Computed values

manganese oxide Mn$_{2}$O$_{3}$ [C2/c]
functional: a test of r2SCAN+U's magnetic order (no splitting calculated)
mean altermagnetic spin-splitting energy calculated with the HSE06 hybrid functional: 0.000 eV

strontium nickel aluminum oxide Sr$_{2}$NiAl$_{2}$O$_{7}$ [P$\bar{4}$2$_{1}$m]
functional: DFT (r2SCAN)
theoretical density: 3.93 g/cm³
cohesive energy per atom: 5.52 eV atom⁻¹

ordered Hf$_{0.5}$Zr$_{0.5}$Ni$_{3}$ [P6$_{3}$/mmc]
functional: DFT (PBEsol)
theoretical density: 10.31 g/cm³
DOS at the Fermi level: 0.18 per eV per atom

rubidium strontium arsenide RbSrAs [Pnma]
functional: r2SCAN+rVV10
G: 13.3 GPa
Young's modulus E: 34.2 GPa

lanthanum cobalt germanide LaCoGe [P4/nmm]
functional: DFT (r2SCAN)
maximum local magnetic moment: 1.48 Bohr magnetons
magnetic polarization J: 0.00 T
absolute value of the spin polarization at E$_{F}$: 0.0 %

Na4SnSe4 [P-42m]
functional: r2SCAN+rVV10
magnetic moment: 0.00 μ_B/atom

K$_{2}$MgSi$_{2}$O$_{6}$ [I$\bar{4}$2m]
functional: DFT (r2SCAN)
theoretical density: 1.94 g/cm³
ΔE vs. competing phases: 6 meV/atom
cohesive energy per atom: 5.50 eV atom⁻¹

CsBe$_{3}$SeI$_{5}$ [C2]
functional: hybrid DFT (HSE06)
calculated E$_{g}$ (direct): 4.41 eV

Ni2TbSb2 [P4/nmm]
functional: DFT (r2SCAN)
volume: 19.2 Å3/atom

thallium palladium fluoride Tl$_{5}$Pd$_{2}$F$_{13}$ [I4/mmm]
functional: DFT (r2SCAN)
maximum local magnetic moment: 1.23 Bohr magnetons
magnetic polarization J: 0.00 T
E(lowest non-FM order) − E(FM): -393 meV per magnetic atom

MgV3O6 [P21]
functional: r2SCAN+D3
calculated bandgap: 0.00 eV

Bi$_{2}$Sb$_{4}$Te$_{7}$Se$_{2}$ [P$\bar{3}$m1]
functional: hybrid DFT (HSE06)
calculated E$_{g}$ (direct): 0.23 eV